First-principles data

## In<sub>2</sub>YRbI<sub>6</sub> (R3)
GGA-PBEsol results
m<sub>h</sub>* (harmonic average over directions): 0.660 m_e
shear modulus (VRH average): 2.09 GPa
Hill-averaged Young's modulus: 5.92 GPa
c<sub>11</sub>: 16.11 GPa
c<sub>12</sub>: 13.87 GPa

## GaPdLi<sub>2</sub> (F-43m)
DFT-LDA results
DOS within ~0.2 eV of E<sub>F</sub>: 0.364 states/eV per atom
Fermi velocity averaged over the Fermi surface: 8.509 10⁵ m/s

## Cu4SiGeSe6 (Cm)
r²SCAN results
remark: without LO-TO splitting
maximum zone-center phonon frequency (no LO-TO splitting): 413 cm-1

## Al<sub>3</sub>Ga<sub>2</sub>InP<sub>6</sub> (P-4m2), at 1 GPa
r²SCAN results
unit-cell parameter a: 3.897 angstrom
lattice parameter c: 16.56 angstrom
ρ: 3.441 g/cm^3
⟨d<sub>NN</sub>⟩: 2.374 angstrom
distance from gallium to the closest atom in its first coordination shell: 2.369 angstrom
longest Ga–neighbour distance in the first coordination sphere: 2.369 angstrom